First-principles data

Crystal  Symmetry  Case  Functional  Remark  Result
Mo3Si4Ge2  C2  -  HSE  doubtful: it includes the strain energy of another functional's geometry  formation energy referenced to the P6222 phases of MoSi2 and MoGe2 24.78 meV/atom
2H-TaS2  -  -1.5% strain applied along the [11-20] axis  r²SCAN+D3(BJ)  -  DOS within ~0.2 eV of EF 0.743 states/eV per atom; E(ε) − E(0) 2.666 meV/atom; uniaxial stress (+ tensile, − compressive) -2.993 GPa
MgZnY4Sc2N2  I4/mmm, no. 139  -  vdW-DF-C09  -  volume per atom 20.2 Å3/atom
Rh5Pb3  Cmmm, no. 65  -  optB88-vdW  -  DOS within ~0.2 eV of EF 0.632 states/eV per atom
CaMg2Zn3  P4/mmm, no. 123  -  MACE-MPA-0 (machine-learned potential)  -  volume per atom 20.1 Å3/atom
Mg2PbHg3Se3Te3  Cm, no. 8  -  GGA-PBEsol  -  mh* (harmonic average over directions) 0.266 mₑ; Hill shear modulus 10.73 GPa; isotropic Young's modulus in the Voigt–Reuss–Hill (VRH) scheme 29.11 GPa; Poisson's ratio νH in the Hill approximation 0.356; aggregate compressional wave velocity VP 2.732 km/s
Zr2NiSb  Amm2, no. 38  -  r²SCAN  -  lowest q = 0 optical phonon frequency ν_opt (minus sign if imaginary) 75.81 cm-1
TaAlSn  Imma, no. 74  -  GGA-PBEsol  -  volume per atom 22.3 Å3/atom
PtAgCu2  Fm-3m, no. 225  -  HSE03  -  DOS within ~0.2 eV of EF 0.217 states/eV per atom; average band velocity magnitude at EF 10.33 10⁵ m/s
InSi2  R-3m, no. 166  -  OFR2  -  E_f 0.24 eV atom⁻¹
Tl2CdZnF6  P4/mmm  -  r²SCAN+SOC  -  electron effective mass m* 0.53 mₑ
CaPdAgSi2  I-4m2, no. 119  -  GGA-PBEsol  -  lowest q = 0 optical phonon frequency ν_opt (minus sign if imaginary) 107.3 cm-1; basal-plane resistivity due to electron-phonon scattering at 300 K 18.46 μΩ cm; phonon contribution to the c-axis resistivity at 300 K 11.16 μΩ cm; electron-phonon coupling strength λ 0.375; electron mean free path at 300 K 8.353 nm
Fe2CoMn2Ni  P4mm, no. 99  -  GGA-PBEsol  doubtful  volume per atom 10.3 Å3/atom
Sr2PtSe  P4/mmm, no. 123  -  PET-MAD-S 1.6+D3(BJ) (machine-learned potential)  -  lowest q = 0 optical phonon frequency ν_opt (minus sign if imaginary) 43.45 cm-1
CoAl5  I4/mcm, no. 140  -  SevenNet-l3i5 (machine-learned potential)  -  volume per atom 15.6 Å3/atom
TaNbP2  Pmm2, no. 25  -  HSE12s  -  volume per atom 15.6 Å3/atom